First-principles data

Q: What does r2SCAN meta-GGA give for Li2HgO2 (I4/mmm)?
A: The first-neighbor distance r(Li–O) is 1.93 Å and the first-neighbor distance r(Hg–O) is 1.98 Å.

Q: What does r2SCAN meta-GGA give for Ni₃CoZr₄ (No. 25)?
A: The minimum Ni–Ni interatomic distance is 2.61 Å, the first-neighbor distance r(Zr–Co) is 2.65 Å and the first-neighbor distance r(Zr–Ni) is 2.65 Å.

Task: estimate the r2SCAN meta-GGA result for Ir₂NiFe₃ (No. 65).
Answer: first-neighbor distance r(Fe–Ir) 2.55 Å and first-neighbor distance r(Fe–Ni) 2.55 Å

Q: What does r2SCAN+U give for MnLi₂F₄ (No. 95)?
A: The first-neighbor distance r(Li–F) is 1.89 Å and the first-neighbor distance r(Mn–F) is 2.07 Å.

Q: What does r2SCAN+U give for Ti₄MgO₈ (No. 216)?
A: The first-neighbor distance r(Ti–O) is 1.97 Å and the first-neighbor distance r(Mg–O) is 2.00 Å.

Task: estimate the r2SCAN meta-GGA result for Al₂PtNi₂CoMn₂ (No. 115).
Answer: first-neighbor distance r(Mn–Co) 2.48 Å, first-neighbor distance r(Mn–Ni) 2.48 Å, first-neighbor distance r(Co–Al) 2.50 Å, first-neighbor distance r(Ni–Al) 2.50 Å and first-neighbor distance r(Pt–Al) 2.58 Å

Q: What does r2SCAN meta-GGA give for LaZrSbO6 (P312)?
A: The first-neighbor distance r(Sb–O) is 1.99 Å, the first-neighbor distance r(Zr–O) is 2.10 Å and the first-neighbor distance r(La–O) is 2.47 Å.

Q: What does r2SCAN meta-GGA give for Ba2In2O5 (Pmm2)?
A: The first-neighbor distance r(In–O) is 2.03 Å and the first-neighbor distance r(Ba–O) is 2.69 Å.

Q: What does r2SCAN meta-GGA give for NpPdSrS₃ (No. 11)?
A: The first-neighbor distance r(Pd–S) is 2.39 Å, the first-neighbor distance r(Np–S) is 2.67 Å and the first-neighbor distance r(Sr–S) is 3.03 Å.

Task: estimate the r2SCAN+rVV10 result for TiUTlTe₅ (No. 51).
Answer: first-neighbor distance r(Ti–Te) 2.77 Å, minimum Te–Te interatomic distance 3.05 Å, first-neighbor distance r(U–Te) 3.07 Å and first-neighbor distance r(Tl–Te) 3.58 Å

Task: estimate the r2SCAN+rVV10 result for Nb₂CrSe₂S₄ (No. 6).
Answer: first-neighbor distance r(Cr–Se) 2.47 Å and first-neighbor distance r(Nb–S) 2.47 Å

Task: estimate the r2SCAN meta-GGA result for MnPu2N2Te2 (C2/m).
Answer: first-neighbor distance r(Mn–N) 1.97 Å, first-neighbor distance r(Pu–N) 2.23 Å and first-neighbor distance r(Mn–Te) 2.97 Å